DFT results

crystal	symmetry	system	functional	remark	result
Rb4Cd4O2Se3S	P1	-	GGA-PBEsol	-	direction-averaged hole mass mh (harmonic mean) 0.578 m0; mixing enthalpy with respect to C2/m Rb2Cd2OSe2 and C2/m Rb2Cd2OS2 1.485 meV per atom
BeCd2SeTe2	I-4m2	-	r2SCAN+D3(BJ)	-	direction-averaged hole mass mh (harmonic mean) 0.271 m0
Mg3ZnTe4	Cm	-	HSE06 hybrid DFT	-	direction-averaged hole mass mh (harmonic mean) 0.401 m0
Y3GaS6	Cmc2_1	-	r2SCAN meta-GGA	doubtful	direction-averaged hole mass mh (harmonic mean) 0.628 m0
MoSSe	R3m	nanosheet, number of layers: 2	DFT-LDA	-	direction-averaged hole mass mh (harmonic mean) 1.169 m0
SrCO3	P2_1/m	-	TPSS	-	direction-averaged hole mass mh (harmonic mean) 2.055 m0
Zr3S2Se4	C2/m	nanosheet, number of layers: 3	rVV10	-	direction-averaged hole mass mh (harmonic mean) 0.195 m0
CsRb2Ag3Sb2	R-3m	-	PBEsol+D3	-	direction-averaged hole mass mh (harmonic mean) 0.589 m0
ordered SrAg2Te1.5S0.5	Amm2	-	GGA-PBEsol	doubtful: it relaxed to a cell whose proportions differ from the given one's by over 8%	direction-averaged hole mass mh (harmonic mean) 0.473 m0; largest normal-mode wavenumber at the simulation cell's Brillouin-zone center 192.4 1/cm; mixing enthalpy with respect to I4/mmm SrAg2Te2 and I4/mmm SrAg2S2 22.68 meV per atom
GeSe	R-3m	nanosheet, number of layers: 4	LDA (VWN)	-	direction-averaged hole mass mh (harmonic mean) 0.348 m0
LaYbH2O4	Pm	-	r2SCAN meta-GGA	doubtful	direction-averaged hole mass mh (harmonic mean) 2.057 m0
Y4N2S2Se	C2/m	-	mBEEF	-	direction-averaged hole mass mh (harmonic mean) 0.634 m0
InSbTe3	Pnma	sheet, 4 layers	BEEF-vdW	-	direction-averaged hole mass mh (harmonic mean) 0.395 m0
NbCl3Br	C2/m	-	OFR2	doubtful	direction-averaged hole mass mh (harmonic mean) 8.259 m0
CuAgAl2S2Te2	P1	-	rSCAN	-	direction-averaged hole mass mh (harmonic mean) 0.458 m0
ZrPt2Se5Te	Cm	-	optB88-vdW	-	direction-averaged hole mass mh (harmonic mean) 0.762 m0
BeAg2SnTe2S2	C2	-	r2SCAN meta-GGA	-	direction-averaged hole mass mh (harmonic mean) 0.284 m0; mixing enthalpy with respect to I-4 BeAg2SnS4 and I-4 BeAg2SnTe4 32.42 meV per atom
CuTeSeCl	P21/c	sheet, 3 layers	DFT-LDA	-	direction-averaged hole mass mh (harmonic mean) 1.732 m0
Cu3Sc2InO6	C2/m	-	LAK	doubtful	direction-averaged hole mass mh (harmonic mean) 2.639 m0
CoTeMoO6	P21212	-	rVV10	not the ground state; doubtful	direction-averaged hole mass mh (harmonic mean) 7.839 m0
BiSb3Se4Te2	Cm	-	r2SCAN+D3(BJ)	-	direction-averaged hole mass mh (harmonic mean) 0.456 m0
Ga2SiSe	I-42d	-	HSE06 hybrid DFT	-	direction-averaged hole mass mh (harmonic mean) 0.215 m0
Al5As4P	I-4	-	GGA-PBEsol	-	direction-averaged hole mass mh (harmonic mean) 0.255 m0
RbSnCl2I	P-1	-	sX-LDA	doubtful	direction-averaged hole mass mh (harmonic mean) 0.464 m0
Sr2ZnO2I2	I4/mmm	nanosheet, number of layers: 2	EV93	-	direction-averaged hole mass mh (harmonic mean) 0.511 m0
RbSrSb	P4/nmm	-	GGA-PBEsol	doubtful	direction-averaged hole mass mh (harmonic mean) 0.888 m0
Li2TeI6	R-3	nanosheet, 1-layer	MGGAC	-	direction-averaged hole mass mh (harmonic mean) 1.579 m0
ScSbSe3	R3m	-	r2SCAN+D3(BJ)	-	direction-averaged hole mass mh (harmonic mean) 0.695 m0
ordered ZnS0.2Se0.6Te0.2	R3m	-	GGA-PBEsol	-	direction-averaged hole mass mh (harmonic mean) 0.248 m0; G_VRH 28.44 GPa; E_Hill 74.17 GPa; elastic stiffness coefficient c11 107.6 GPa; elastic stiffness coefficient c12 43.11 GPa
Pb5SnTe6	C2/m	-	WC	-	direction-averaged hole mass mh (harmonic mean) 0.107 m0
ordered Cs0.375Na0.625Te	Cm	-	SG4	doubtful: the cells may differ in a second way, such as a distortion that only some of them made, so their differences needn't come from the stated change	direction-averaged hole mass mh (harmonic mean) 0.574 m0
beta-NaS	P63/mmc	-	HSE06 hybrid DFT	-	direction-averaged hole mass mh (harmonic mean) 1.056 m0